First-principles data

When Ru at the Σ11 (113)[1-10] symmetric tilt grain boundary in bcc Mo (one solute atom per 0.99 nm²) is calculated with RPBE (remark: the same calculation in r2SCAN missed its lab check), the min E_seg vs. substitutional solute in bulk Mo (E_seg < 0: segregation favored) is -1.00 eV.